LDA run on Sn3Ge4Si5 (Cm), neutral vacant silicon site (Va_Si) (next to 1 Ge and 3 Sn), 24 atoms per supercell, pure elements as reference (remark: doubtful: it includes the strain energy of another functional's geometry) finished: formation energy E_f = 1.09 eV
HSE06 run on Cu3SiTe4 (I-42m), neutral vacant silicon site (Va_Si), 32 atoms per supercell, pure elements as reference (remark: doubtful: it includes the strain energy of another functional's geometry) finished: formation energy E_f = 2.80 eV
LDA run on CuCaF6 (R-3), neutral hydrogen interstitial defect (H_i), 32 atoms per supercell, pure elements as reference (remark: doubtful: it includes the strain energy of another functional's geometry) finished: formation energy E_f = -3.62 eV
r2SCAN run on AlGaInAs3 (C2), neutral indium-on-gallium antisite defect (In_Ga) (site 1 of 2), 36 atoms per supercell, pure elements as reference finished: formation energy E_f = 0.19 eV
r²SCAN+SOC run on ZrHfCTe (P6_3mc), neutral tellurium-on-hafnium antisite defect (Te_Hf), 32 atoms per supercell, pure elements as reference finished: formation energy E_f = 5.81 eV
LDA run on Sc6Mg2CO (Fm-3m), neutral vacant carbon site (Va_C), 40 atoms per supercell, pure elements as reference (remark: doubtful: it includes the strain energy of another functional's geometry) finished: formation energy E_f = 2.21 eV
LDA run on GaLa3O (P4/mmm), neutral hydrogen interstitial defect (H_i), 25 atoms per supercell, pure elements as reference (remark: doubtful: it includes the strain energy of another functional's geometry) finished: formation energy E_f = -0.75 eV
LDA run on Li2InGaTe4 (I-4), neutral Li-on-In antisite, 40-atom cell, from the pure elements (remark: doubtful: it includes the strain energy of another functional's geometry) finished: formation energy E_f = 1.25 eV
PBEsol run on Al3ZnBa (I4mm), neutral vacant aluminum site (Va_Al) (4-fold site), 45 atoms per supercell, pure elements as reference finished: formation energy E_f = 1.53 eV
r2SCAN run on ZnCu3Ca2Ge4 (P-4m2), neutral vacant copper site (Va_Cu) (4-fold site), 30 atoms per supercell, pure elements as reference finished: formation energy E_f = 1.12 eV
r2SCAN run on MgZn2Se3 (I-4m2), neutral Cu interstitial, 30-atom cell, from the pure elements finished: formation energy E_f = 2.73 eV
SevenNet-0 (machine-learned potential) run on AlMn8NbHf2 (P3m1), neutral aluminum-on-manganese antisite defect (Al_Mn) (next to 6 Mn), 36 atoms per supercell, pure elements as reference finished: formation energy E_f = -0.25 eV
r2SCAN run on Mg3MoN4 (C2/m), neutral N vacancy (site 2 of 3), 48-atom cell, from the pure elements finished: formation energy E_f = 3.32 eV
LDA run on Al5GaAs3Sb3 (Pm), neutral vacant arsenic site (Va_As) (site 2 of 3), 24 atoms per supercell, pure elements as reference (remark: doubtful: it includes the strain energy of another functional's geometry) finished: formation energy E_f = 3.89 eV
r2SCAN run on LiCaGaF6 (P312), neutral F vacancy, 27-atom cell, from the pure elements finished: formation energy E_f = 6.12 eV
r2SCAN run on NbTi4ZrN6 (P3m1), neutral oxygen interstitial defect (O_i), 48 atoms per supercell, pure elements as reference finished: formation energy E_f = 1.01 eV